Computed values

Q: What does PBEsol on HSE06 geometries give for the V_O-V_Sr complex in antiferrodistortive STO (charge +1, spin 1/2, on the O site with 4 Sr and 2 Ti at a mean 2.49 Å, about C1 symmetry, nucleus: Sr with 11 O at 2.58 to 2.82 Å, 2.58 Å from the atom with the most spin) (remark: this charge is never the stable one; some of the distortion may be the host's own; the isotropic part lacks core polarization)?
A: The isotropic ⁸⁷Sr hyperfine coupling a is 3.72 MHz and the axial ⁸⁷Sr hyperfine coupling b (A∥ = a + 2b) is -0.34 MHz.

Q: What does rev-vdW-DF2 on r²SCAN+rVV10 geometries give for the reaction Si-O + HBr → Si-Br + H-O of one molecule with one Si-O bond in vitreous SiO2 (at a typical Si–O–Si linkage of 128°, breaking bond 1.62 Å, target Si bonded to 4 O, leaving O to 2 Si) (remark: not checked against measurements; a learned potential made the glass)?
A: The energy of the molecule beside the bond before it reacts (relative to the free gas and the empty glass) is 0.73 eV.

Q: What does transition-state theory on PBE0-D3(BJ) give for the gas-phase reaction Mg(OtBu)2 → Mg(OH)(OtBu) + Me2C=CH2 (remark: not checked against measurements)?
A: The log10 of the high-pressure rate constant in s⁻¹ (200 °C) is -14.0, the log10 of the high-pressure rate constant in s⁻¹ (300 °C) is -9.0 and the log10 of the high-pressure rate constant in s⁻¹ (400 °C) is -5.5.

Task: estimate the rev-vdW-DF2//r²SCAN+rVV10 result for the reaction [C5HF6O2]* + RuO4 → [C5HF6O2]O2RuO2* at a full inhibitor layer of hexafluoroacetylacetone (enol) (bound by Hhfac + NH2* → C5HO2F6* + NH3; 1.7 per nm²) on NH2/NH-terminated amorphous Si3N4 (4.3 NH2/nm², 4.3 NH/nm²) (supercell area of 1.16 nm²) (remark: not checked against measurements; its edge-sharing tetrahedra may be unusually reactive; one patch of a glass that a learned potential made; the slab has a lower form).
Answer: transition-state energy (relative to the separated reactants) 0.12 eV and activation barrier (from the adsorbed state) 0.47 eV

Task: estimate the PBEsol result for randomly distributed substitutional Si on Co sites in cobalt (P63/mmc, no. 194) (12.0 defects per 100 lattice sites, initialized ferromagnetically).
Answer: density of states at the Fermi level 0.94 states/(eV atom)

Task: estimate the ωB97M-V//ωB97X-D3(BJ) result for the gas-phase dissociation BH2(tBu)⁺ (rearranged) → BH(tBu)⁺ (rearranged) + H (remark: not checked against measurements).
Answer: dissociation energy at 0 K 1.07 eV

Q: What does transition-state theory on rev-vdW-DF2//r²SCAN+rVV10 give for the reaction [C2H5O]* + Ru(PhEt)(Et-chd) → [C2H5O]Ru(PhEt)* + Et-chd (Ru(PhEt)(Et-chd) = (1-ethyl-1,4-cyclohexadiene)(ethylbenzene)ruthenium) at a full inhibitor layer of ethanol (bound by EtOH → C2H5O* + ½ H2; 5.7 per nm²) on pristine Ru(0001) (at a gas pressure of 10 Pa, in a 1.57 nm² simulation cell) (remark: not checked against measurements; from a constrained structure, not a true saddle; the products lie above the transition state; with estimated vibrations)?
A: The log10 of the net rate per site in s⁻¹, ignoring competing reactions (150 °C) is -33.3, the log10 of the net rate per site in s⁻¹, ignoring competing reactions (250 °C) is -26.9 and the log10 of the net rate per site in s⁻¹, ignoring competing reactions (350 °C) is -22.5.

Q: What does rev-vdW-DF2 give for a parallel bilayer of MoSe2 in AbA BcB stacking (under a vertical pressure of 0.5 GPa, sites lettered from the bottom, anions in capitals) (remark: not checked against measurements; sensitive to the choice of valence shells)?
A: The interlayer spacing between the facing atomic planes is 3.089 Å.

Task: estimate the DLPNO-CCSD(T)/CBS//B3LYP-D4 plus ωB97M-V/SMD solvation result for the aqueous reaction HF + Ti(OH)3(OHf(OH)3) → HfF(OH)3 + Ti(OH)4 (undissociated molecules at 1 mol/L in pure water, no explicit solvent) (remark: checked against only a few measurements; the continuum hydrates HF too weakly).
Answer: Gibbs energy of reaction at 25 °C -28.3 kJ/mol

Q: What does r²SCAN with spin–orbit coupling give for zirconium oxide (Zr3O) (R32, no. 155) (at the r2SCAN equilibrium geometry)?
A: The ballistic conductance per area (across the (0001) plane) is 0.231 ×10¹⁵ S/m², the ballistic conductance per area (across the (10-10) plane) is 0.139 ×10¹⁵ S/m², the ballistic conductance per area (across the (11-20) plane) is 0.139 ×10¹⁵ S/m² and the ballistic conductance per area (across the (10-11) plane) is 0.143 ×10¹⁵ S/m².

Q: What does ωB97X-D3(BJ) give for gaseous IrH(C2H4)(acac)(OH) (acac: acetylacetonate)?
A: The dipole moment is 4.07 D.

Q: What does r²SCAN give for substitutional As on the N site at the (11-20) prismatic stacking fault in gallium nitride (P63mc, no. 186) (displacement vector 1/2[1-101], charge state 0) (remark: not checked against measurements)?
A: The segregation energy (on the site nearest the fault plane, negative if bound) is -0.406 eV.

Task: estimate the optB88-vdW//rev-vdW-DF2 result for NH2* + O* → NH* + OH* on Rh(111) (remark: not checked against measurements).
Answer: reaction energy (each species adsorbed separately) 0.04 eV

Q: What does transition-state theory on r²SCAN+rVV10 give for the reaction Mo(PhEt)2 → C16H19Mo* + H* (by C-H scission; Mo(PhEt)2 = bis(ethylbenzene)molybdenum) at a full inhibitor layer of acetic acid (bound by AcOH → C2H3O2* + ½ H2; 7.4 per nm²), less one molecule per cell, on pristine W(110) (at a gas pressure of 10 Pa, in a 1.48 nm² simulation cell) (remark: not checked against measurements; an unconfirmed saddle; assumes that the H is carried off; with estimated vibrations)?
A: The log10 of the net rate per site in s⁻¹, ignoring competing reactions (150 °C) is -15.5, the log10 of the net rate per site in s⁻¹, ignoring competing reactions (250 °C) is -13.1 and the log10 of the net rate per site in s⁻¹, ignoring competing reactions (350 °C) is -11.5.

Q: What does r²SCAN ΔSCF on r²SCAN+rVV10 geometries give for a C atom (in C11H13Hf; bonded to H, 2 C and Hf; one of 10 alike) of reacted HfCp2Me2 (split into C11H13ClHf (with Cl from the slab, with no bond to the surface) and CH3 (on Si)) on Si(100)-(2×1), with one Cl on each dimer atom (coverage 0.85 per nm²) (remark: not checked against measurements; other products may be lower)?
A: The core-level C 1s binding-energy shift (relative to C bonded to H, 2 C and Hf in gaseous HfCp2Me2) is -0.45 eV, the initial-state part of the C 1s shift (relative to C bonded to H, 2 C and Hf in gaseous HfCp2Me2) is 0.45 eV and the final-state (screening) part of the C 1s shift (relative to C bonded to H, 2 C and Hf in gaseous HfCp2Me2) is -0.90 eV.

Task: estimate the r²SCAN+rVV10 result for the etch step *Zr + *OH + HBr(g) → *Zr-Br + H2O(g) (HBr turning OH into H2O) on hydroxylated monoclinic ZrO2(-111), with 2.3 terminal OH, 2.3 bridging OH and 2.3 H2O per nm² (in-plane cell area of 1.33 nm²).
Answer: length of the new Zr-Br bond in the product 2.79 Å